| crystal | symmetry | case | method | remark | result |
|---|---|---|---|---|---|
| cubic HfCo2Ga | Fm-3m, cubic | point defect V_Hf (q = 0), supercell size: 32 atoms | HSE03 | doubtful | DOS near EF (about ±0.4 eV) 0.504 states/eV per atom; spin polarisation of the electronic states near the Fermi level -21.40 %; cell spin magnetic moment 20.55 μ_B; largest local magnetic moment (spin contribution) 1.734 μ_B |
| filled skutterudite BaRu4Sb12 | - | point defect Co_Ru, substitution level 1/8 | DFT-r2SCAN | - | DOS near EF (about ±0.4 eV) 0.532 states/eV per atom |